Calculated properties

At the DD-PBE0 on HSE06 geometries level, a vacancy of N in β-Si3N4 (space group P63/m) (charge +2, spin 1/2, on the N site with 3 Si at a mean 1.73 Å, about Cs symmetry, nucleus: N with 3 Si at 1.68 to 1.76 Å, 1.68 Å from the atom with the most spin, mean of 2 alike) (remark: this charge is never the stable one) shows an isotropic ¹⁴N hyperfine coupling a of 12.8 MHz, an axial ¹⁴N hyperfine coupling b (A∥ = a + 2b) of 2.21 MHz, a quadrupole coupling eQVzz/h of ¹⁴N of -1.96 MHz and a net spin on the atom (in its Voronoi cell) of 0.044 electrons.